Computed values

Na2LiRhH6 in Fm-3m, (110) surface, 7.6 Å film | WC | valence band maximum below the vacuum level 5.40 eV
Ta6OsRu in C2/m | MACE-MPA-0 (machine-learned potential) | bulk elastic modulus 267 GPa
Ti2Ru in No. 63, (001) slab, 11.0 Å thick layer | HISS | average DOS within approximately ±0.2 eV of the Fermi level 0.585 states/eV per atom
UIr2 in Fd-3m, La substituting for U, 1 in 8 | DFT-r2SCAN | average DOS within approximately ±0.4 eV of the Fermi level 1.128 states/eV per atom | spin polarisation of the electronic states near the Fermi level 32.90 % | maximum atom-resolved spin moment 2.127 μ_B
Mo2ReS5Te in Cm, Bi substituting for Te, 1 in 4 | r²SCAN+SOC | average DOS within approximately ±0.4 eV of the Fermi level 0.257 states/eV per atom
Tl2SiSe3 in No. 2, iodine substitutional on selenium (site 3 of 3), x_I = 5.56% | DFT-r2SCAN (remark: doubtful: the cells may differ in a second way, such as a distortion that only some of them made, so their differences needn't come from the stated change) | ⟨d⟩ from the doped site to its 2 NNs 2.870 Å
CaCdI4 in C2/m, sheet, 2 layers | r²SCAN+D3(BJ)+SOC | valence band maximum below the vacuum level 6.57 eV
Zr2NbSi2 in No. 127 | DFT-r2SCAN | unit cell dimension a 6.884 Å | unit-cell edge length c 3.747 Å
beta-germanium nitride, (10-10) slab, 13.9 Å thick layer | DFT-r2SCAN | CBM depth below vacuum 5.62 eV
La4PSb2As in No. 65 | DFT-PBEsol | formation energy per atom -1.33 eV atom⁻¹
TaNbO5 in No. 10 | DD-RSH-CAM | calculated widest band gap in the vicinity of the Fermi level 4.009 eV | calculated HOMO-LUMO gap 4.009 eV
Sn3Ge4SeTe6 in R3m, As substituting for Se, 1 in 4 | DFT-HSE06 | calculated widest band gap in the vicinity of the Fermi level 0.293 eV | calculated HOMO-LUMO gap 0.000 eV
orthorhombic perovskite sodium iron trifluoride, (100) slab, 8.5 Å thick layer | WC | average DOS within approximately ±0.2 eV of the Fermi level 0.615 states/eV per atom | spin polarisation of the electronic states near the Fermi level -100 % | maximum atom-resolved spin moment 3.663 μ_B
ScPt5Sb in P4/mmm | LDA (VWN) (remark: doubtful: the average over energy may be far from the value at the Fermi level itself, and can even change the other way) | average DOS within approximately ±0.4 eV of the Fermi level 0.259 states/eV per atom
Rb2ThPbS4 in No. 10, bromine substitutional on sulfur (next to 1 Pb, 3 Rb and 2 Th), x_Br = 12.5% | DFT-r2SCAN | unit cell dimension a 7.551 Å | cell length b 4.249 Å | unit-cell edge length c 8.057 Å | ⟨d⟩ from the doped site to its 6 NNs 3.271 Å | volume change per atom 1.718 %
CrRu2 in No. 12, (100) slab, 13.9 Å thick layer | MACE-MPA-0 (machine-learned potential) | γ_surf 2.88 J/m^2
Ru5Co3 in No. 156, (11-20) slab, 6.6 Å thick layer | DFT-PBEsol | γ_surf 3.37 J/m^2
ScSnO2 in No. 166, neutral tin interstitial, 28-atom supercell, referenced to the pure elements | r²SCAN+SOC (remark: doubtful: it includes the strain energy of another functional's geometry) | ΔEf 3.69 eV
Pd9AgBi2 in No. 123, neutral oxygen at an interstitial site, 24-atom simulation cell | r²SCAN-L | average DOS within approximately ±0.4 eV of the Fermi level 0.660 states/eV per atom
Ag2CdGeSTe3 in Ama2 | DFT-PBEsol | formation energy per atom -0.14 eV atom⁻¹
RbICl in No. 2 | DFT-HSE06 | average volume per atom 42.9 Å³/atom
SrCoRuGe2 in No. 119, iridium substitutional on cobalt, 1-in-5 replacement | r²SCAN+rVV10 | average DOS within approximately ±0.4 eV of the Fermi level 0.471 states/eV per atom
Y3LuS4Te2 in C2 | DFT-HSE06 | calculated energy band gap 2.57 eV
RuPd3Ge4 in No. 6 | DFT (LDA) | average DOS within approximately ±0.4 eV of the Fermi level 0.349 states/eV per atom